Calculated properties

Compound, Symmetry, Functional, Bulk elastic modulus [GPa]
GaRuSbO6, P42nm, r2SCAN, 231